First-principles data

rhombohedral La$_{2}$ZnCoO$_{6}$ (R$\bar{3}$, rhombohedral) by r2SCAN+U -> mean spins with what they induce (Co) 1 μB
CdCl2-type CoCl$_{2}$ by r2SCAN+U+rVV10 -> mean spins with what they induce (Co) 3 μB
monoclinic V$_{2}$Cr$_{2}$C$_{3}$ (C2/m, monoclinic) by DFT-r2SCAN -> mean spins with what they induce (Cr) 1.49 μB
monoclinic CuMn$_{2}$O$_{5}$ (C2/c, monoclinic) by DFT-r2SCAN -> mean spins with what they induce (Cu) 0.81 μB, mean spins with what they induce (Mn) 2.9 μB
trigonal Ti$_{3}$PoCl$_{7}$ (P3m1, trigonal) by r2SCAN+U+rVV10 -> mean spins with what they induce (Ti) 1 μB
tetragonal GaNbVO$_{6}$ (P4$_{2}$nm, tetragonal) by r2SCAN+U -> mean spins with what they induce (V) 1 μB
cubic BaSrMgTaO$_{6}$ (F$\bar{4}$3m, cubic) by DFT-r2SCAN -> mean spins with what they induce (O) 0.17 μB
triclinic C$_{12}$H$_{8}$MnN$_{6}$O$_{5}$ (P$\bar{1}$, triclinic) by r2SCAN+rVV10 -> mean spins with what they induce (Mn) 5 μB
trigonal LiBaVCl$_{6}$ (P312, trigonal) by r2SCAN+U+rVV10 -> mean spins with what they induce (V) 2 μB
Ti2Nb (I4/mmm) by DFT-r2SCAN -> mean spins with what they induce (Ti) 1.29 μB
trigonal TlPdRhF$_{6}$ (P312, trigonal) by DFT-r2SCAN -> mean spins with what they induce (Pd) 2 μB
tetragonal Rb$_{2}$WOCl$_{5}$ (I4mm, tetragonal) by r2SCAN+U+rVV10 -> mean spins with what they induce (W) 1 μB
monoclinic Zn$_{2}$CoPoO$_{6}$ (C2/c, monoclinic) by r2SCAN+U -> mean spins with what they induce (Co) 3 μB
trigonal CsMnFeCl$_{6}$ (P312, trigonal) by r2SCAN+U+rVV10 -> mean spins with what they induce (Mn) 5 μB, mean spins with what they induce (Fe) 5 μB
monoclinic Sr$_{2}$CoGe$_{2}$ (C2/m, monoclinic) by DFT-r2SCAN -> mean spins with what they induce (Co) 1.53 μB
tetragonal Rh$_{2}$PdPt$_{9}$ (P4/mmm, tetragonal) by DFT-r2SCAN -> mean spins with what they induce (Rh) 1.07 μB, mean spins with what they induce (Pd) 0.33 μB
trigonal CuCoGaF$_{6}$ (P$\bar{3}$1c, trigonal) by r2SCAN+U -> mean spins with what they induce (Co) 3 μB
BaSr2CoF8 (P2/m) by r2SCAN+U -> mean spins with what they induce (Co) 3 μB
rhombohedral NiSc$_{2}$SnO$_{6}$ (R3, rhombohedral) by r2SCAN+U -> mean spins with what they induce (Ni) 2 μB
AgCrHfS4 (Imma) by DFT-r2SCAN -> mean spins with what they induce (Cr) 3 μB
monoclinic TiP$_{4}$ (C2/c, monoclinic) by DFT-r2SCAN -> mean spins with what they induce (Ti) 0.93 μB
orthorhombic LaMoO$_{4}$ (Cmcm, orthorhombic) by r2SCAN+U -> mean spins with what they induce (Mo) 1 μB
trigonal PbFePtO$_{6}$ (P$\bar{3}$, trigonal) by DFT-r2SCAN -> mean spins with what they induce (Fe) 3 μB
trigonal KNaTcBr$_{6}$ (P$\bar{3}$1c, trigonal) by r2SCAN+rVV10 -> mean spins with what they induce (Tc) 3 μB